Computed values

At the PET-OMat-S (machine-learned potential) level, Co2AuSn in P4/mmm (+2% biaxial strain in the (100) plane) shows a mean atomic volume of 15.0 Å3/atom.

At the SevenNet-l3i5 (machine-learned potential) level, WSn3S4Se4 in R3m shows a mean atomic volume of 25.9 Å3/atom.